At the HSE06 level, chalcopyrite AgGaS2 (I-42d) (-3% biaxial strain in the (110) plane) shows an a of 5.769 Å, a unit cell dimension c of 10.15 Å, a crystal density of 4.761 g cm⁻³, a mean nearest-neighbour distance of 2.332 Å, a shortest center-to-vertex distance in the Ag coordination polyhedron of 2.528 Å and a largest Ag–ligand distance in the first coordination shell of 2.566 Å. In the lab, unstrained AgGaS2 (I-42d) shows a density of 4.7 g/cm³. In the lab, unstrained AgGaS2 (chalcopyrite, I-42d) shows a = 5.755, c = 10.28 Å (298 K). At the r2SCAN level, CaSc2O4 (Fd-3m) shows an a of 9.068 Å, a crystal density of 3.457 g cm⁻³, a mean nearest-neighbour distance of 2.142 Å and an avg. distance from Ca to its 4 NNs of 2.218 Å. When CaSc2O4 (Pnma) is measured, the density is 3.89 g/cm³. According to r2SCAN, InScAl3N5 (indium scandium aluminum nitride) (R3m) (uniaxial strain ε = -1.2% along [0001]) has an a of 3.251 Å, a unit cell dimension c of 39.73 Å, a crystal density of 4.257 g cm⁻³, a mean nearest-neighbour distance of 1.932 Å, a shortest center-to-vertex distance in the Sc coordination polyhedron of 2.026 Å and a largest Sc–ligand distance in the first coordination shell of 2.117 Å. At the r2SCAN level, SiGe (Imm2) (at 1 GPa) shows an a of 3.905 Å, a lattice parameter b of 6.746 Å, a unit cell dimension c of 6.755 Å, a crystal density of 3.759 g cm⁻³, a mean nearest-neighbour distance of 2.369 Å and a shortest center-to-vertex distance in the Si coordination polyhedron of 2.361 Å.